compound  space group  theory  result
C14H17BrN2  #4  r²SCAN+rVV10  average Bader charge of C 0.01 e; average Bader charge of H 0.17 e; average Bader charge of N -1.13 e; average Bader charge of Br -0.73 e
Pd5Zn2Sb  Fmm2  DFT (r2SCAN)  average Bader charge of Pd -0.31 e; average Bader charge of Zn 0.48 e; average Bader charge of Sb 0.59 e
Zr4TiZn  #65  DFT (r2SCAN)  average Bader charge of Zr 0.41 e; average Bader charge of Ti -0.03 e; average Bader charge of Zn -1.38 e
ScMgZn4  F-43m  DFT (r2SCAN)  average Bader charge of Sc 1.44 e; average Bader charge of Mg 1.55 e; average Bader charge of Zn -0.75 e
Li2Cu2PuSe4  C2/m  DFT (r2SCAN)  average Bader charge of Li 0.91 e; average Bader charge of Cu 0.35 e; average Bader charge of Pu 1.73 e; average Bader charge of Se -1.06 e
BaEu2ZnO5  Pnma  DFT (r2SCAN)  average Bader charge of Ba 1.55 e; average Bader charge of Eu 2.02 e; average Bader charge of Zn 1.24 e; average Bader charge of O -1.37 e
Sc5Ir6Zn  Immm  DFT (r2SCAN)  average Bader charge of Sc 1.62 e; average Bader charge of Ir -1.43 e; average Bader charge of Zn 0.48 e
YCuSn3  #57  DFT (r2SCAN)  average Bader charge of Y 1.55 e; average Bader charge of Cu -0.39 e; average Bader charge of Sn -0.39 e
LaMg2SnSi  #107  DFT (r2SCAN)  average Bader charge of La 1.41 e; average Bader charge of Mg 1.49 e; average Bader charge of Sn -2.08 e; average Bader charge of Si -2.31 e
Ti2NiPdSn2  #6  DFT (r2SCAN)  average Bader charge of Ti 1.43 e; average Bader charge of Ni -1.13 e; average Bader charge of Pd -1.47 e; average Bader charge of Sn -0.13 e
K3NaMgCl6  #167  r²SCAN+rVV10  average Bader charge of K 0.86 e; average Bader charge of Na 0.88 e; average Bader charge of Mg 1.74 e; average Bader charge of Cl -0.87 e
Sc3CSe2  #12  DFT (r2SCAN)  average Bader charge of Sc 1.69 e; average Bader charge of C -2.27 e; average Bader charge of Se -1.40 e
Ti2CBi  #59  r²SCAN+rVV10  average Bader charge of Ti 1.43 e; average Bader charge of C -2.09 e; average Bader charge of Bi -0.76 e
La2Rh3Ga2  Cmcm  DFT (r2SCAN)  average Bader charge of La 1.47 e; average Bader charge of Rh -1.06 e; average Bader charge of Ga 0.11 e
Sr2GaSbSe5  #36  r²SCAN+rVV10  average Bader charge of Sr 1.52 e; average Bader charge of Ga 1.03 e; average Bader charge of Sb 1.06 e; average Bader charge of Se -1.03 e
La2Au4InGe3  #115  DFT (r2SCAN)  average Bader charge of La 1.65 e; average Bader charge of Au -0.93 e; average Bader charge of In 0.47 e; average Bader charge of Ge -0.01 e
Ba4Nb2O9  #164  DFT (r2SCAN)  average Bader charge of Ba 1.59 e; average Bader charge of Nb 2.79 e; average Bader charge of O -1.32 e
TaNb  #65  DFT (r2SCAN)  average Bader charge of Ta -0.12 e; average Bader charge of Nb 0.12 e
CaV2O6  #162  DFT (r2SCAN)  average Bader charge of Ca 1.68 e; average Bader charge of V 2.38 e; average Bader charge of O -1.07 e
Ba4PdPtCl2  #10  r²SCAN+rVV10  average Bader charge of Ba 1.26 e; average Bader charge of Pd -1.53 e; average Bader charge of Pt -1.70 e; average Bader charge of Cl -0.90 e
WRuPt4  #12  DFT (r2SCAN)  average Bader charge of W 1.34 e; average Bader charge of Ru 0.30 e; average Bader charge of Pt -0.41 e
pyrochlore Sm2Sn2O7  -  DFT (r2SCAN)  average Bader charge of Sm 2.23 e; average Bader charge of Sn 2.58 e; average Bader charge of O -1.37 e
HfTa6Mo2  #12  DFT (r2SCAN)  average Bader charge of Hf 1.05 e; average Bader charge of Ta 0.09 e; average Bader charge of Mo -0.79 e
Sc2CrPd9  #123  DFT (r2SCAN)  average Bader charge of Sc 1.67 e; average Bader charge of Cr 1.01 e; average Bader charge of Pd -0.48 e
Sr3In2Sn4  C2/m  DFT (r2SCAN)  average Bader charge of Sr 1.38 e; average Bader charge of In -0.14 e; average Bader charge of Sn -0.96 e
V2FePt8  #12  DFT (r2SCAN)  average Bader charge of V 1.38 e; average Bader charge of Fe 0.98 e; average Bader charge of Pt -0.47 e
Sc2ZrAlO  #123  DFT (r2SCAN)  average Bader charge of Sc 1.31 e; average Bader charge of Zr 0.83 e; average Bader charge of Al -1.88 e; average Bader charge of O -1.58 e
Sr2Ag4ZnAl3  #115  DFT (r2SCAN)  average Bader charge of Sr 1.40 e; average Bader charge of Ag -1.36 e; average Bader charge of Zn 0.01 e; average Bader charge of Al 0.88 e
La2PdCu3Sn4  #115  DFT (r2SCAN)  average Bader charge of La 1.54 e; average Bader charge of Pd -0.88 e; average Bader charge of Cu -0.43 e; average Bader charge of Sn -0.23 e
C6H7N3  #14  r²SCAN+rVV10  average Bader charge of C 0.56 e; average Bader charge of H 0.08 e; average Bader charge of N -1.31 e
half-Heusler TmNiBi  -  DFT (r2SCAN)  average Bader charge of Tm 1.54 e; average Bader charge of Ni -0.81 e; average Bader charge of Bi -0.73 e
Y4Rh2Pd  #166  DFT (r2SCAN)  average Bader charge of Y 1.53 e; average Bader charge of Rh -2.31 e; average Bader charge of Pd -1.51 e